3C polytype of SiC (F-43m) in which nitrogen substitutes for 0.926% of the carbon atoms (4.5×10²⁰ dopants per cm³), periodic array of neutral dopants, at the undoped r2SCAN lattice, no spin-orbit coupling by TASK on r²SCAN geometries (remark: the same calculation in HSE06 missed its lab check) → calculated change in the band gap (undoped host with as many electrons in jellium) -0.014 eV, optical effective mass (undoped host with as many electrons in jellium) 0.308 m_e, unscreened plasma energy (undoped host with as many electrons in jellium) 1.42 eV
the reaction MoOCl4* → MoCl4* + O* on Si-terminated tetragonal MoSi2(112) precovered with 12.1 O per nm², 1.24 nm² cell by RPBE//rev-vdW-DF2 (remark: the layer has a lower arrangement that the search missed; the barrier may be too high, as the path starts above the reactants' lowest state; the surface itself rearranges; may include a further rebuilding of the surface; it binds differently on the clean surface; the clean surface's value is doubtful) → energy of the transition state less that on the clean surface, both relative to the gas 2.48 eV
gas-phase electron-impact dissociative ionization e + RhH(PF3)3 → Rh(PF3)3⁺ + H + 2e by r²SCAN-D4//ωB97X-D3(BJ) (remark: not checked against measurements) → thermochemical threshold energy at 0 K 10.47 eV
amorphous In-Ga oxide (In:Ga = 3:1), O atom (bonded to 1 In and 2 Ga; to 2 In and 2 Ga without the defect; 2.94 Å from the defect) at an O vacancy (charge +2; the missing O was bonded to 2 In and 1 Ga; nearest metals In at 2.5 Å, In at 2.6 Å, Ga at 2.9 Å, Ga at 3.1 Å and In at 3.5 Å) by HSE06 on r²SCAN geometries (remark: such values missed their lab check; a learned potential made the glass) → quadrupole coupling C_Q of ¹⁷O 5.78 MHz
SiO2/Si3N4 stack (structure 2), N atom (bonded to 3 Si at 1.75 to 1.79 Å; 1.8 Å from the defect's centre; 1.3 Å into the amorphous Si3N4 from the interface) at a Si dangling bond (backed by three N) (charge 0; spin moment 1 μB; 2.4 Å into the amorphous Si3N4 from the interface) in a stack by r²SCAN ΔSCF on HSE06 geometries (remark: atoms' shifts narrowly missed their lab check; one small model of the interface; the mean of any spin-split line) → core-level N 1s binding-energy shift (relative to the same atom without the defect) -0.03 eV
(101) surface of α-cristobalite SiO2 with 4.9 Q³ silanols/nm², band of the Si-O stretch of OH bonded to Si (mixed with the bend of OH bonded to Si; motion of the slab's own bonds; 4 modes per cell) at the reacting site before the step O-H* + HfCp(NMe2)3 → O-Hf(C5H5)(NMe2)2* + HNMe2, 1.6 nm² cell by r²SCAN+rVV10 → mean length of the stretching bonds 1.630 Å, Cartesian force constant between the bond's two atoms (along the bond) 26.2 eV/Å², share of the named motion in the band 59 %
monoclinic (P21/c) HfO2 with Ta on 3.12% of the cation sites and N on 1.56% of the anion sites, stress-free, one quasi-random Hf31TaO63N cell by DFT (LDA) (remark: not checked against measurements) → mean optical permittivity 5.08
gaseous Ta(NtBu)Br, name: bromo(tert-butylimido)tantalum by ωB97M-V//ωB97X-D3(BJ) (remark: a ground state's spin is unsure; spin-contaminated) → Ta 6s share of the orbital emptied by vertical ionization 45 %, Ta 5d share of the orbital emptied by vertical ionization 44 %, share of the orbital emptied by vertical ionization that lies outside the free atoms' occupied shells 5 %, root-mean-square radius of the orbital emptied by vertical ionization 1.7 Å
amorphous InGaZnO4, In atom (bonded to 4 O and 1 H; to 5 O without the defect; 2.00 Å from the defect) at interstitial H (charge -1; as H on metal; nearest metals Ga at 1.8 Å, In at 2.0 Å, Zn at 2.3 Å, Ga at 2.9 Å and In at 3.2 Å) by DFT (r2SCAN) (remark: such values missed their lab check, which had only other elements; a learned potential made the glass; usually not the lowest form at this charge; includes a lasting rearrangement of the glass) → quadrupole coupling C_Q of ¹¹⁵In 286 MHz, field-gradient asymmetry η 0.86
the gas-phase insertion SiH2Cl2 + SiCl2 → SiH2ClSiCl3 by ωB97X-D3(BJ) → reaction entropy at 298 K and 1 bar -163.1 J/(mol K), zero-point contribution to the reaction enthalpy 4.7 kJ/mol
a-InGaZnO (In:Ga:Zn = 10:1:1), Zn atom (neighbours O at 1.91, 1.93, 2.00 and 2.06 Å; nearest metal In at 2.84 Å), defect-free, quenched sample 3 by r²SCAN ΔSCF (remark: not checked against measurements; a learned potential made the glass) → core-level Zn 2p binding-energy shift (relative to its element's mean in the defect-free film) 0.42 eV
amorphous In-Ga-Zn oxide (In:Ga:Zn = 1:3:2), O atom (bonded to 1 In, 1 Ga and 1 Zn; 2.98 Å from the defect) at an O vacancy holding one H (charge +1; as H on metal; the missing O was bonded to 3 Ga; nearest metals Ga at 1.7 Å, Ga at 1.9 Å, Ga at 2.0 Å, Zn at 3.5 Å and Zn at 3.5 Å) by HSE06 on r²SCAN geometries (remark: such values missed their lab check; a learned potential made the glass) → quadrupole coupling C_Q of ¹⁷O 5.05 MHz
wurtzite ZnO (P63mc), Al on Zn's site next to a vacancy of Zn, in the lowest form on its migration path by DFT (r2SCAN) (remark: a rival form or path lies close; not checked against measurements) → relaxation volume (charge -1, Fermi level at the valence band top) -4.0 Å³, relaxation volume (charge -1, Fermi level at the conduction band bottom) -5.6 Å³
N(CH3)3(ads) → CH3N(CH2)CH3(ads) + H(ads) on the W(110) surface by optB88-vdW//rev-vdW-DF2 (remark: the same calculation in rev-vdW-DF2 missed its lab check) → activation barrier from the adsorbed reactant 0.66 eV, energy of the transition state relative to the gas-phase reactant -0.62 eV
gaseous P(NEt2)3 by PBE0-D3(BJ) → dipole moment 1.10 D, HOMO energy -5.45 eV, calculated HOMO-LUMO gap 5.23 eV, zero-point energy 1105.5 kJ/mol, standard entropy at 298 K 626 J/(mol K), harmonic wavenumber of the strongest infrared band 3124 cm-1
LaNi2Si2 (I4/mmm), r2SCAN structure by PBEsol + Boltzmann transport with a constant mean free path (remark: the same calculation in r2SCAN missed its lab check) → apparent carrier density from the size of the mean Hall coefficient at 295 K 9.97 ×10²² cm⁻³, Hall mobility at 295 K per nm of mean free path 0.559 cm²/(V s)
hexagonal Ru (No. 194), in uniaxial strain normal to (0001), lateral lattice held by DFT (r2SCAN) (remark: past the first instability in r2SCAN) → stiffness of the softest long-wavelength acoustic wave (at 9% tensile strain) 106.5 GPa, stiffness of the softest long-wavelength acoustic wave (at 15% tensile strain) 53.8 GPa
Rh(C2H4)F5 adsorbed on Al/Rh-terminated RhAl(110) by RPBE//rev-vdW-DF2 (remark: the same calculation in rev-vdW-DF2 missed its lab check; some starts fell apart, so it may be short-lived) → formation energy (against Rh(s), CH4(g), HF(g) and H2(g)) 3.39 eV
bare cubic TaN(100), distorted, reaction Ru(dmpd)2 → C14H21Ru* + H* (by C-H scission, on the surface's metal atoms; Ru(dmpd)2 = bis(2,4-dimethylpentadienyl)ruthenium), 1.54 nm² cell by rev-vdW-DF2//r²SCAN+rVV10 (remark: r2SCAN+rVV10 missed its lab check on barriers; includes a rearrangement of the surface; its electronic state is in doubt; other bonds change too; the adsorbed molecule has a nearly broken bond; the ideal slab's distortion is peculiar to this cell) → activation barrier (from the adsorbed state) 0.27 eV
a-InGaZnO (In:Ga:Zn = 2:1:1), O atom (neighbours In at 2.08 Å (which has 6 O), In at 2.15 Å (4 O), In at 2.15 Å (5 O), In at 2.57 Å (5 O); 3.49 Å from the defect) at an O vacancy (charge 0; the missing O was bonded to 4 In; nearest metals In at 1.9 Å, In at 2.2 Å, In at 2.6 Å, In at 2.7 Å and Zn at 3.2 Å) by LAK ΔSCF on r²SCAN geometries (remark: not checked against measurements; a learned potential made the glass) → core-level O 1s binding-energy shift (relative to its element's mean in the defect-free film) -0.04 eV
tetragonal (P42/nmc) HfO2:Al,F with Al at a cation-site fraction of 3.12% and F at an anion-site fraction of 1.56%, stress-free, one quasi-random Hf31AlO63F cell by r²SCAN+rVV10 (remark: the tetragonal cell is distorted, and is tetragonal only on average; the atoms moved further after the cell was relaxed, which leaves some stress) → mean Born effective charge of Al 3.20 e, mean Born effective charge of Hf 5.19 e, mean Born effective charge of O -2.58 e, mean Born effective charge of F -1.47 e
β-Pd3Mg (No. 221) by DFT (r2SCAN) → lattice constant a 3.9314 Å
elementary step AlH(CH3)Br* + * → AlHBr* + CH3* on Al-terminated Al3Ta(110) by harmonic transition-state theory on optB88-vdW//rev-vdW-DF2 (remark: the same calculation in rev-vdW-DF2 missed its lab check on barriers) → log10 of the forward rate constant in s⁻¹ (200 °C) 6.3, log10 of the forward rate constant in s⁻¹ (300 °C) 7.7, log10 of the forward rate constant in s⁻¹ (400 °C) 8.7, log10 of the backward rate constant in s⁻¹ (300 °C, per site at unit coverages) 13.1, log10 of the reaction probability per collision from the gas (300 °C) 0.0
amorphous Al2O3 surface with F at an areal density of 7.2 atoms/nm², surface Al atom (bonded to 2 F and O, and to F of the adsorbate; 0.1 Å above the adsorbate-free surface's top heavy atom) beside reacted SiF4 (split into F3Si (on Al, F and O) and F (on Al)), coverage 0.90 per nm² by r²SCAN on r²SCAN+rVV10 geometries (remark: one small patch, and a learned potential made the glass; the surface is metastable, as it has a lower form; other products may be lower) → Bader charge of Al (ground state) 2.51 e, Bader charge of Al (with the core hole, counting its charge) 3.05 e
P on Se's site in free-standing monolayer 1T-ZrSe2 by r²SCAN+rVV10 (remark: depends on the cell's size; one charge is never the lowest in HSE06 (negative U); such values missed their lab check) → transition level above valence band (+1/0) -0.17 eV, transition level below conduction band (+1/0) 1.01 eV, transition level relative to the vacuum level (+1/0) -6.16 eV
HF-mediated Ga–Sb bond scission in the GaSb model cluster Ga(OH)2(H2O)-SbH2 in water, 3 further explicit waters, etchant at 1 mol/L, a path on which the metal first binds the new group by ωB97M-V/C-PCM//B3LYP-D4 (remark: this method missed its lab check; the metal has fewer neighbors than in many solids, so may react far more easily than its film; the metal may hold too few waters; ωB97M-V's barriers on metals are below measured ones) → Gibbs energy barrier at 25 °C (largest rise from the reactants or any minimum reached first) 114.1 kJ/mol, log10 of the Eyring rate per bond in s⁻¹ (25 °C, 1 mol/L of etchant) -7.2
tetragonal (P42/nmc) HfO2 doped with 37.5 at.% Ce (cation basis), stress-free, one quasi-random Hf20Ce12O64 cell by r²SCAN+rVV10 (remark: the tetragonal cell is distorted, and is tetragonal only on average) → volume per cation site 35.91 Å³
dissociation of adsorbed Ir(CH3NC(CH3)NCH2) into Ir* and CH3NC(CH3)NCH2* on Ir(111) by harmonic transition-state theory on RPBE//rev-vdW-DF2 → log10 of the forward rate constant in s⁻¹ (200 °C) -1.2, log10 of the forward rate constant in s⁻¹ (300 °C) 1.0, log10 of the forward rate constant in s⁻¹ (400 °C) 2.6, log10 of the backward rate constant in s⁻¹ (300 °C, per site at unit coverages) 4.9
oxidation of the Si–Ge linkage in the SiGe model compound SiH2(OH)–Ge(GeH3)3 with AcOOH in H2O, 3 further explicit waters, etchant at 1 mol/L, multistep oxidation by r²SCAN-D4/SMD//B3LYP-D4 (remark: this method missed its lab check; in ωB97M-V/SMD it lies below a neighboring minimum, so is no barrier from that side) → Gibbs energy of the first transition state relative to the separated reactants (Si-O forms and H transfer, 25 °C) 56.6 kJ/mol, Gibbs energy of the second transition state relative to the separated reactants (2 H transfers, 25 °C) 47.4 kJ/mol
ScCl2 + CH3Cl abstraction channel of the gas-phase ScCl3 + CH3 reaction by ωB97M-V//ωB97X-D3(BJ) (remark: this method missed its lab check on activation energies; the saddle lies below the separated products) → activation enthalpy at 298 K (from separated reactants, doublet path) 94.4 kJ/mol
elementary step Al(C2H5)Br* + * → AlBr* + C2H5* on Al-terminated Al3Ti(110) by RPBE//rev-vdW-DF2 (remark: this method puts whole depositions too far uphill) → reaction energy (each species adsorbed separately) 0.36 eV
gas-phase reaction SnMe3(NEt2) → SnMe3(NHEt) + C2H4 by ωB97M(2)//PBE0-D3(BJ) (remark: not checked against measurements) → reaction enthalpy at 298 K 78.5 kJ/mol